DFT results

With AM05+SOC, we obtain for ZrMo2S3Te3 (P3m1, #156) (at the lattice parameters of Hf2ZrS3Te3) a magnetic moment of 0.00 μB/atom.
With DFT-PBEsol, we obtain for Co4Zn (I4/m) (at 12 GPa) a magnetic moment of 1.13 μB/atom.
With DFT-PBEsol, we obtain for manganese monotelluride (MnTe) (Cmc21, #36) (uniaxial strain ε = +0.8% along [100]) a magnetic moment of 0.00 μB/atom.
With DFT (LDA), we obtain for NiIrNa2 (R3m, #160) a magnetic moment of 0.25 μB/atom.
With AM05, we obtain for RuSrBa2Se6 (R-3, #148) a magnetic moment of 0.21 μB/atom.
Calculations on Cu2SiO4 (I-42d, #122) (+0.8% isotropic strain within the (001) plane) with DFT-HSE06 yield a magnetic moment of 0.29 μB/atom.
With MS-PBEl, we obtain for SrFe2S4 (I4/m) a magnetic moment of 0.00 μB/atom.
With DFT (LDA), we obtain for Ni2Pt2Cr (C2/m, #12) (remark: not the ground state) a magnetic moment of 0.10 μB/atom.